We ran r2SCAN+rVV10 on In4ScY3 (No. 123) and found that its D(E) averaged from about 0.2 eV below to about 0.2 eV above EF is 0.495 states/eV per atom.
When a (110)-oriented film of AlRh2Nb (thickness ≈ 8 Å) is calculated with PBEsol, the D(E) averaged from about 0.2 eV below to about 0.2 eV above EF is 0.839 states/eV per atom.
When the RhTiGe (10-10) surface (No. 194) (11.2-Å-thick slab) is calculated with r2SCAN+D3(BJ), the D(E) averaged from about 0.2 eV below to about 0.2 eV above EF is 0.685 states/eV per atom.
When the (100) surface of Zr2PdH2 (I4/mmm) (4.7 Å film) is calculated with HSE12s+SOC, the D(E) averaged from about 0.2 eV below to about 0.2 eV above EF is 0.514 states/eV per atom.
We ran LDA on GaYI (No. 164) and found that its D(E) averaged from about 0.2 eV below to about 0.2 eV above EF is 0.244 states/eV per atom.
We ran rVV10 on Rh2NbCa (No. 123) and found that its D(E) averaged from about 0.2 eV below to about 0.2 eV above EF is 0.964 states/eV per atom and its avg. Fermi velocity vF is 2.550 10⁵ m/s.
We ran PBEsol on the (10-11) surface of Ta7V6 (R-3m) (4.3 Å film) and found that its D(E) averaged from about 0.2 eV below to about 0.2 eV above EF is 1.572 states/eV per atom.
When NiPtCo2Fe2 (No. 164) is calculated with HSE06, the D(E) averaged from about 0.2 eV below to about 0.2 eV above EF is 0.220 states/eV per atom, the spin polarization near the Fermi level is -13.86 % and the maximum spin magnetic moment on a single atom is 3.320 Bohr magnetons.
We ran HSE06 on the (11-20) surface of CoNiCu2 (P-6m2) (7.4 Å film) (remark: doubtful: the cells may be in different spin or electronic states, so their differences needn't come from the stated change) and found that its D(E) averaged from about 0.2 eV below to about 0.2 eV above EF is 0.267 states/eV per atom, its spin polarization near the Fermi level is 5.37 % and its maximum spin magnetic moment on a single atom is 2.189 Bohr magnetons.
We ran rev-vdW-DF2 on CoLaGeN (No. 129) and found that its D(E) averaged from about 0.2 eV below to about 0.2 eV above EF is 0.492 states/eV per atom.
When the (010) surface of CrRu2 (Pnma) (6.0 Å film) is calculated with r2SCAN (remark: doubtful), the D(E) averaged from about 0.2 eV below to about 0.2 eV above EF is 0.840 states/eV per atom, the spin polarization near the Fermi level is 13.96 % and the maximum spin magnetic moment on a single atom is 3.206 Bohr magnetons.
When the Au6HfMg5 (100) surface (No. 12) (20.9-Å-thick slab) is calculated with SG4, the D(E) averaged from about 0.2 eV below to about 0.2 eV above EF is 0.389 states/eV per atom.